Calculated properties

At the r2SCAN+rVV10, from the Fermi surface level, 1T-cobalt ditelluride shows a mean plasma frequency of 4.62 eV.
At the DFT (r2SCAN) level, VWO5(OH) (P1) shows a net moment of 0.00 μB per atom.
According to DFT (r2SCAN), K9Ca3Rh4Si4 (P4/mmm) has a density of 2.05 g/cm³, an energy above competing phases of 46 meV/atom, a cohesive energy of 3.20 eV/atom and a states at Fermi level of 0.53 per eV per atom.
At the anisotropic Eliashberg theory in PBEsol level, LiPtGa2 (Fm-3m, No. 225) shows a superconducting temperature by anisotropic Eliashberg theory of 0.4 K.